SrAgO2 (space group C2/m) by r²SCAN (remark: the crystal is unstable) → decomposition energy per O2 released -0.52 eV per molecule